Computed values

Task: estimate the r²SCAN result for LaBiIn2O6 (Pmn2_1) (+1% biaxial strain in the (010) plane, other dimensions held).
Answer: strong-absorption edge at α = 10 × 10⁴ cm⁻¹ 3.758 eV, reflectance R at λ = 589 nm 16.45 %, index of refraction at 589 nm 2.364, k (589 nm) 0.000, index of refraction at 193 nm 2.159 and k (193 nm) 1.365

Task: estimate the MS2 result for PtO2 (Pa-3) (remark: doubtful: so small a gap may close between the k-points).
Answer: strong-absorption edge at α = 10 × 10⁴ cm⁻¹ 1.761 eV, reflectance R at λ = 589 nm 32.22 %, index of refraction at 589 nm 3.483, k (589 nm) 0.676, index of refraction at 193 nm 1.518 and k (193 nm) 2.286